DFT results

HSE06 predicts that orthorhombic Ga2MgN4Sn (Amm2, No. 38) has an energy at which optical absorption first reaches 10 per micrometre of 3.648 eV, a 193 nm refractive index of 2.831 and an extinction coefficient κ (λ = 193 nm) of 0.685.
HSE06 gives tetragonal ordered AlSb0.5P0.5 (I-42d, No. 122) an energy at which optical absorption first reaches 10 per micrometre of 3.010 eV, a power reflection coefficient at 589 nm of 27.38 %, a 589 nm refractive index of 3.193, an extinction coefficient κ (λ = 589 nm) of 0.079, a 193 nm refractive index of 1.454 and an extinction coefficient κ (λ = 193 nm) of 2.710.
Experimentally, N2 (solid) at ambient pressure has a refractive index of 1.22 (at 488 nm, 60 K). HSE06+D3 gives N (P63/mmc) (at 0.5 GPa) an energy at which optical absorption first reaches 10 per micrometre of 10.03 eV, a power reflection coefficient at 589 nm of 2.393 %, a 589 nm refractive index of 1.366, an extinction coefficient κ (λ = 589 nm) of 0.000, a 193 nm refractive index of 1.444 and an extinction coefficient κ (λ = 193 nm) of 0.000.
PBEsol predicts that Mg3Nb2O8 (C2/m) (-3% uniaxial strain along [100]) has an energy at which optical absorption first reaches 10 per micrometre of 4.822 eV, a power reflection coefficient at 589 nm of 13.08 %, a 589 nm refractive index of 2.133, an extinction coefficient κ (λ = 589 nm) of 0.000, a 193 nm refractive index of 2.227 and an extinction coefficient κ (λ = 193 nm) of 1.051.
PBEsol predicts that tetragonal O10P2TaV (P4mm, No. 99) (4 GPa) has an energy at which optical absorption first reaches 10 per micrometre of 2.177 eV, a power reflection coefficient at 589 nm of 21.70 %, a 589 nm refractive index of 2.670, an extinction coefficient κ (λ = 589 nm) of 0.413, a 193 nm refractive index of 1.525 and an extinction coefficient κ (λ = 193 nm) of 1.123.
PBEsol gives Ga2Al3P5 (Cm) (-0.75% uniaxial strain along [100]) an energy at which optical absorption first reaches 10 per micrometre of 2.983 eV, a power reflection coefficient at 589 nm of 31.41 %, a 589 nm refractive index of 3.550, an extinction coefficient κ (λ = 589 nm) of 0.006, a 193 nm refractive index of 1.213 and an extinction coefficient κ (λ = 193 nm) of 2.787.
PBEsol gives trigonal KNb3O9Rb2 (P3m1, No. 156) (3 GPa) an energy at which optical absorption first reaches 10 per micrometre of 3.053 eV, a power reflection coefficient at 589 nm of 20.63 %, a 589 nm refractive index of 2.664, an extinction coefficient κ (λ = 589 nm) of 0.000, a 193 nm refractive index of 1.515 and an extinction coefficient κ (λ = 193 nm) of 0.266.
mTASK predicts that orthorhombic ordered In0.25Al0.75As0.75P0.25 (Amm2, No. 38) (shear strain of +3% between the [100] and [001] directions) has an energy at which optical absorption first reaches 10 per micrometre of 3.633 eV, a power reflection coefficient at 589 nm of 21.92 %, a 589 nm refractive index of 2.760, an extinction coefficient κ (λ = 589 nm) of 0.000, a 193 nm refractive index of 2.297 and an extinction coefficient κ (λ = 193 nm) of 2.734.
PBEsol predicts that orthorhombic HfO3Zn (Pnma, No. 62) has an energy at which optical absorption first reaches 10 per micrometre of 4.306 eV, a power reflection coefficient at 589 nm of 16.10 %, a 589 nm refractive index of 2.340, an extinction coefficient κ (λ = 589 nm) of 0.000, a 193 nm refractive index of 2.450 and an extinction coefficient κ (λ = 193 nm) of 1.487.
evGW0@r²SCAN predicts that tetragonal ordered MgTiIrIn0.5Al0.5 (P-4m2, No. 115) (biaxially strained by +1% in the (001) plane) has an energy at which optical absorption first reaches 10 per micrometre of 1.771 eV, a power reflection coefficient at 589 nm of 55.46 %, a 589 nm refractive index of 6.222, an extinction coefficient κ (λ = 589 nm) of 1.931, a 193 nm refractive index of 1.510 and an extinction coefficient κ (λ = 193 nm) of 2.475.
HSE06 predicts that monoclinic AgCd2InS4 (Cm, No. 8) has an energy at which optical absorption first reaches 10 per micrometre of 3.671 eV, a power reflection coefficient at 589 nm of 17.97 %, a 589 nm refractive index of 2.454, an extinction coefficient κ (λ = 589 nm) of 0.193, a 193 nm refractive index of 2.530 and an extinction coefficient κ (λ = 193 nm) of 1.378.
Experimentally, O3PbZr (Pbam) has a refractive index of 2.18 (at 589 nm, middle principal value). evGW0@r²SCAN predicts that cubic perovskite O3PbZr has an energy at which optical absorption first reaches 10 per micrometre of 3.760 eV, a power reflection coefficient at 589 nm of 19.32 %, a 589 nm refractive index of 2.568, an extinction coefficient κ (λ = 589 nm) of 0.000, a 193 nm refractive index of 2.602 and an extinction coefficient κ (λ = 193 nm) of 1.675.
M06-2X predicts that cubic I4Si (I-43m, No. 217) has an energy at which optical absorption first reaches 10 per micrometre of 6.801 eV, a power reflection coefficient at 589 nm of 7.076 %, a 589 nm refractive index of 1.725, an extinction coefficient κ (λ = 589 nm) of 0.000, a 193 nm refractive index of 2.171 and an extinction coefficient κ (λ = 193 nm) of 0.026.
HSE06 gives orthorhombic BSe (Fmm2, No. 42) an energy at which optical absorption first reaches 10 per micrometre of 4.212 eV, a power reflection coefficient at 589 nm of 20.20 %, a 589 nm refractive index of 2.633, an extinction coefficient κ (λ = 589 nm) of 0.000, a 193 nm refractive index of 4.311 and an extinction coefficient κ (λ = 193 nm) of 2.244.
r2SCAN predicts that trigonal Bi2O6Sr (P-31m, No. 162) (uniaxial [11-20] strain of +3%, laterally clamped) has an energy at which optical absorption first reaches 10 per micrometre of 2.614 eV, a power reflection coefficient at 589 nm of 17.28 %, a 589 nm refractive index of 2.414, an extinction coefficient κ (λ = 589 nm) of 0.134, a 193 nm refractive index of 2.070 and an extinction coefficient κ (λ = 193 nm) of 0.748.
rev-vdW-DF2 gives monoclinic CdI3 (C2, No. 5) (biaxially strained by +2.4% in the (100) plane) an energy at which optical absorption first reaches 10 per micrometre of 2.249 eV, a power reflection coefficient at 589 nm of 26.59 %, a 589 nm refractive index of 3.123, an extinction coefficient κ (λ = 589 nm) of 0.139, a 193 nm refractive index of 2.123 and an extinction coefficient κ (λ = 193 nm) of 1.191.